Simulation summary

With DFT (PBE), we obtain for a thin (110)-oriented layer of CoFe (about 10 Å thick, with titanium in place of the outermost iron) a density of states within about 0.2 eV of the Fermi level of 0.769 states/eV per atom, a spin polarisation near the Fermi level of -8.35 % and a largest spin moment on one atom of 2.838 μB. With DFT (PBEsol), we obtain for the (001) surface of MnP-type PdGe (space group Pnma) (12.4 Å film) a density of states within about 0.2 eV of the Fermi level of 0.434 states/eV per atom. Calculations on Sn3Ge6Se2S4Te3 (space group Cm) with GLLB-SC (remark: doubtful) yield a hole mass (harmonic mean over directions) of 0.155 m_e. With DFT (PBE), we obtain for the (11-20) surface of InGaAs2 (space group P3m1) (4.2 Å film) an electron affinity of 3.6 eV. Calculations on zirconium at the cerium position in cubic Laves phase CeAl2 (25% Zr substitution) with DFT (PBEsol) yield a lattice constant a of 7.773 Å, a mean distance from the doped site to its 16 nearest neighbours of 3.242 Å and a change in volume per atom of -3.791 %. Calculations on ordered Ga0.75Al0.25Sb0.5As0.5 (space group Pm) with PET-OMat-S (machine-learned potential) yield an energy of formation of -0.2 eV/atom. With DFT-LDA, we obtain for BiSbGa2Te6 (space group Pm) (remark: doubtful: the gap is so narrow that the bands may be crossed or inverted) a theoretical smallest direct gap of 0.308 eV. Calculations on the (001) face of AuCd-type MoIr (4.8 Å thick layer) with vdW-DF-cx yield a density of states within about 0.2 eV of the Fermi level of 1.139 states/eV per atom. With DFT-LDA, we obtain for NbWO4 (space group Cm) (remark: doubtful: it includes the strain energy of another functional's geometry) an energy of formation of -2.5 eV/atom. With DFT (PBEsol), we obtain for tungsten at the tantalum position (site 1 of 2) in TaN (space group P63/mmc) (site fraction 1/16) a density of states within about 0.4 eV of the Fermi level of 0.254 states/eV per atom. With PBE0@PBE, we obtain for the (100) face of ordered Ga0.5Al0.5As (space group C2) (8.1 Å thick layer) an ionization energy of 5.9 eV. Calculations on the (110) face of MnFePtNi (space group P4mm) (7.6 Å thick layer) with r2SCAN meta-GGA yield a density of states within about 0.2 eV of the Fermi level of 0.608 states/eV per atom, a spin polarisation near the Fermi level of -37.89 % and a largest spin moment on one atom of 4.157 μB.